DFT results

ωB97X-D3(BJ) predicts that the pre-reaction complex of the gas-phase ligand exchange BBr₃ + Al(C₂H₅)₃ → BBr₂CH₂CH₃ + Al(C₂H₅)₂Br (2S+1 = 1) has a B-Br distance (bond that the reaction breaks) of 2.01 Å, a B-Br Mayer bond order (bond that the reaction breaks) of 1.13, a Al-C distance (bond that the reaction breaks) of 2.09 Å, a Al-C Mayer bond order (bond that the reaction breaks) of 0.53, a B-C distance (bond that the reaction forms) of 1.65 Å and a B-C Mayer bond order (bond that the reaction forms) of 0.87.